compound & symmetry & case & functional & remark & result \\
\hline
InHS & P-1, No. 2 & Cl replacing S, on 1 of 8 sublattice sites & DFT-LDA & - & calculated largest energy gap near the Fermi level 1.157 eV; calculated energy separation between the highest filled and lowest empty states 0.000 eV \\
CaMnCl6 & - & neutral vacant Ca site in a sheet, 32-atom supercell & DFT (PBEsol) & - & thickness between the outermost atoms 2.756 Å; average outward breathing displacement of the defect's nearest neighbours -0.148 Å; maximum host-atom displacement 0.207 Å \\
Ru2IrCo4 & R3m, No. 160 & (11-20) facet, 3.9 Å thick film & DFT (PBEsol) & - & net magnetization 0.9 μ_B/atom \\
Ta3Nb2V2N7 & P3m1 & Bi substituting for Ta (site 3 of 3), 16.7% Bi & SOGGA & - & calculated energy separation between the highest filled and lowest empty states 0.000 eV \\
Tl2ZrBr6 & R-3 & - & rVV10 & - & hole effective mass m_h* harmonically averaged over directions 1.303 m_e \\
Sn3Ge8Si3 & P1 & In substituting for Si (next to 4 Ge), 1 in 6 & DFT-LDA & - & density of states N(E) averaged over approximately E_F ± 0.4 eV 0.121 states/eV per atom \\
Mg2AuAg & Fm-3m, No. 225 & (110) facet, 9.2 Å thick film & EAM (force field) & - & surface energy γ 0.5 J/m2 \\
WPd8 & I4/mmm, No. 139 & (110) facet, 11.6 Å thick film & SG4 & - & work function 4.7 eV \\
LiBaBi & P6_3/mmc, No. 194 & (11-20) facet, 12.4 Å thick film & SevenNet-0 (machine-learned potential) & - & surface energy γ 0.5 J/m2 \\
In4Al3P3As4 & Cm, No. 8 & Pb replacing In (site 3 of 4), on 1 of 12 sublattice sites & DFT (r2SCAN) & - & unit-cell parameter a 7.165 Å; unit-cell parameter b 4.137 Å; length of lattice vector c 23.87 Å; mean dopant–neighbour distance over the 4 closest atoms 2.719 Å; relative change in volume per atom 1.174 % \\
UNi5 & F-43m & neutral H interstitial, 24-atom cell, Ni-rich & r2SCAN-L & doubtful: it includes the strain energy of another functional's geometry & defect formation enthalpy ΔH_f -0.1 eV \\
BeHgZnTe3 & Imm2 & (010) surface, 4.3 Å film & DFT (PBEsol) & - & electron affinity (EA) 3.4 eV \\
HfMoN & P4/nmm, No. 129 & (101) facet, 8.8 Å thick film & optB88-vdW & - & density of states N(E) averaged over approximately E_F ± 0.2 eV 0.659 states/eV per atom \\
TiV2Ir & F-43m, No. 216 & Hf replacing vanadium (next to 4 Ti and 4 V), on 1 of 16 sublattice sites & DFT (PBEsol) & - & substitution energy E_sub 0.8 eV \\
Ba4Ag3Ga & Pmm2, No. 25 & neutral vacant Ba site (next to 6 Ag and 1 Ga), 32-atom supercell & DFT (PBEsol) & - & density of states N(E) averaged over approximately E_F ± 0.4 eV 0.781 states/eV per atom \\
CsHg2TlSe4 & I222, No. 23 & - & PBEsol+D3(BJ) & - & ΔH_f -0.4 eV per atom \\